Zn2PN3 in Cmc21 (temperature: 300) was studied in r²SCAN, where its r2SCAN BTE lattice thermal conductivity along c at 300 K equals 34.01 W m⁻¹ K⁻¹.
spinel GeMg2O4 (temperature: 300) was studied in r²SCAN, where its r2SCAN BTE lattice thermal conductivity along c at 300 K equals 34.13 W m⁻¹ K⁻¹ and its ratio of lattice thermal conductivity to coefficient of linear thermal expansion at 300 K (r2SCAN) equals 5.04 MW/m.